Computed values

crystal & symmetry & system & functional & remark & result & experiment \\
\hline
RhCo$_3$Sb$_{12}$ & R$\bar{3}$ & neutral Sb-on-Co antisite, 32-atom cell, from the pure elements & r2SCAN+rVV10 & doubtful: it includes the strain energy of another functional's geometry & energy of formation 3.76 eV & - \\
indium monosulfide & - & Ga substitutional on In in a sheet, 1 in 18 & MACE-MPA-0 (machine-learned potential) & - & energy of substitution -0.13 eV & - \\
CaNi2Ga & P63/mmc & - & MACE-MPA-0 (machine-learned potential) & without LO-TO splitting & highest Γ-point phonon frequency 231 cm⁻¹ & - \\
YbAgBi & P6$_3$mc & - & MACE-MPA-0 (machine-learned potential) & - & formation energy per atom -0.61 eV atom⁻¹ & - \\
brownmillerite dicalcium aluminate & - & Pd substitutional on Ca, 1 in 8 & hybrid DFT (HSE06) & - & calculated largest energy gap near the Fermi level 2.745 eV; calculated ε(lowest unoccupied) − ε(highest occupied) 2.745 eV; net spin magnetization integrated over the cell 2 μ_B; maximum atom-resolved spin moment 1.366 μ_B & - \\
B$_5$As$_3$Sb$_2$ & C2 & (100) slab, 15.7 Å film & DFT-LDA & - & electron affinity (EA) 5.06 eV & - \\
orthorhombic barium disilicide & - & Au substitutional on Si (site 1 of 3), 1 in 32 & r2SCANh & - & calculated largest energy gap near the Fermi level 0.791 eV; calculated ε(lowest unoccupied) − ε(highest occupied) 0.791 eV; net spin magnetization integrated over the cell 1 μ_B; maximum atom-resolved spin moment 0.108 μ_B & undoped BaSi2 (Pnma): band gap 1.3 eV \\
Ru$_2$ZnAl$_3$ & P4/mmm & - & DFT (r2SCAN) & - & lattice parameter a 3.104 Å; c 8.498 Å; ρ$_{calc}$ 7.066 g cm⁻³; mean NN distance 2.566 Å; closest atom–atom distance 2.518 Å & - \\